perovskite-type SrTiO3 in which hafnium replaces 1 of the titanium atoms in 4 formula units, epitaxial (111) film, 0% in-plane biaxial strain, P1 symmetry by DFT (LDA) (remark: not checked against measurements; for one orientation of the dopants) => energy of the strained cell relative to the stress-free cell 1.2 meV per formula unit, mean of the two in-plane principal stresses (tension taken as positive) 0.1 GPa
TiO2 (anatase), coherently strained (101) film, biaxial ε∥ = +1%, C2/m symmetry by r²SCAN+rVV10 (remark: not checked against measurements) => energy of the strained cell relative to the stress-free cell 6.5 meV per formula unit, mean of the two in-plane principal stresses (tension taken as positive) 2.9 GPa
rutile TiO2 with 1 Ge for Ti in 8 formula units, (110) film at +2% biaxial strain, space group Cm by DFT (PBEsol) (remark: not checked against measurements; for one orientation of the dopants) => energy of the strained cell relative to the stress-free cell 32.6 meV per formula unit, mean of the two in-plane principal stresses (tension taken as positive) 7.6 GPa
SrTiO3 perovskite, coherently strained (111) film, biaxial ε∥ = 0%, R3c symmetry by r²SCAN+rVV10 (remark: not checked against measurements; its symmetry isn't settled) => energy of the strained cell relative to the stress-free cell 0.1 meV per formula unit, mean of the two in-plane principal stresses (tension taken as positive) -0.1 GPa